Q: What does LDA give for FZr (Fm-3m) (at 10 GPa)?
A: The lattice constant a is 4.661 angstrom, the volumetric mass density is 7.232 g/cc, the average distance from each atom to its closest neighbor is 2.330 angstrom and the average nearest-neighbor distance at the 6-coordinate Zr site is 2.330 angstrom.

Task: estimate the PBE result for BNaSe<sub>2</sub> (Pmc2<sub>1</sub>) (on the lattice of NaBS2).
Answer: average DOS within approximately ±0.4 eV of the Fermi level 0.209 states/eV per atom

Task: estimate the PET-OMat-S+D3(BJ) (machine-learned potential) result for Li<sub>2</sub>NbO<sub>6</sub>Ta (R3).
Answer: cell volume per atom 11.1 Å^3/atom

Task: estimate the PBEsol result for BLiO<sub>4</sub>Pb (I-4).
Answer: frequency of the lowest Γ-point optical mode (negative values denote imaginary frequencies) 160.7 cm⁻¹, ⟨ε<sub>∞</sub>⟩ 4.621, zero-frequency electronic refractive index (directional average) 2.150 and birefringence Δn (n<sub>e</sub> − n<sub>o</sub>) 0.107